| formula | space group | system | method | min. optical phonon freq. at Γ (imag. as negative) [1/cm] |
|---|---|---|---|---|
| CaScCu2Pb2 | P-3m1 | - | HISS | 55.52 |
| HfRu2B2 | I4/mmm | at 12 GPa | DFT-r2SCAN | 133.6 |